Simulation summary

[DFT-HSE06] MoTaS₃Se in P3̄m1: average DOS within approximately ±0.4 eV of the Fermi level = 0.269 states/eV per atom
[DFT-PBEsol] Ga₄Mg₆Ba in P6̄m2, neutral gallium vacancy (VGa) (8-fold site), supercell size: 33 atoms: average DOS within approximately ±0.4 eV of the Fermi level = 0.344 states/eV per atom
[r2SCAN+rVV10] MnAl in Pm-3m: average DOS within approximately ±0.4 eV of the Fermi level = 0.506 states/eV per atom, spin polarization near the Fermi level = -39.46 %, highest spin moment of any atom = 3.381 μB [experiment: MnAl (τ, P4/mmm): ordered moment = 1.94 μB (for Mn)]
[DFT-PBEsol] La₈Si₅As in I4̄, neutral lanthanum vacancy (VLa) (site 1 of 2), supercell size: 28 atoms (remark: doubtful: the average over energy may be far from the value at the Fermi level itself, and can even change the other way): average DOS within approximately ±0.4 eV of the Fermi level = 0.682 states/eV per atom
[r2SCAN+rVV10] AlCuY in P6̄2m, neutral aluminum vacancy (VAl), supercell size: 27 atoms: average DOS within approximately ±0.4 eV of the Fermi level = 0.529 states/eV per atom
[DFT-r2SCAN] Zn₂Sr in P6/mmm, substitutional indium on the zinc site (InZn), 1 out of 24: average DOS within approximately ±0.4 eV of the Fermi level = 0.660 states/eV per atom
[optB88-vdW] Mg4YCu2 in R-3m, neutral C interstitial, 28-atom cell: average DOS within approximately ±0.4 eV of the Fermi level = 0.394 states/eV per atom
[OFR2] TiMoAl4 in I-4m2, V substituting for Mo, 1 in 4: average DOS within approximately ±0.4 eV of the Fermi level = 0.610 states/eV per atom
[DFT (LDA)] Co5Pt3Pd2 in P4/mmm: average DOS within approximately ±0.4 eV of the Fermi level = 1.217 states/eV per atom, spin polarization near the Fermi level = -61.70 %, highest spin moment of any atom = 1.911 μB
[HSE06+D3(BJ)] Sn₄Nb₂S₆Se₅Cl in Cm, small pair separation (remark: doubtful: the average over energy may be far from the value at the Fermi level itself, and can even change the other way): average DOS within approximately ±0.4 eV of the Fermi level = 0.081 states/eV per atom
[DFT-r2SCAN] Ga₂Mo₃TiC₂ in P3m1, substitutional niobium on the molybdenum site (NbMo) (site 2 of 3), 1 out of 12: average DOS within approximately ±0.4 eV of the Fermi level = 0.469 states/eV per atom
[DFT-r2SCAN] perovskite FeCaO₃ in Pnma, neutral interstitial hydrogen (Hᵢ), supercell size: 40 atoms (remark: doubtful: the cells may differ in a second way, such as a distortion that only some of them made, so their differences needn't come from the stated change): average DOS within approximately ±0.4 eV of the Fermi level = 0.188 states/eV per atom, spin polarization near the Fermi level = -0.66 %